Computed values

formula  space group  case  theory  lattice constant a [Å]  lattice constant b [Å]  lattice constant c [Å]  density [g/cm³]  mean distance to the nearest neighbour [Å]  shortest distance from In to its first shell of neighbours [Å]
monoclinic In2Ga2As3Sb  Pm, monoclinic  biaxial ε_∥ = +2%, (001) plane  DFT (PBEsol)  6.076  4.302  8.421  5.399  2.542  2.645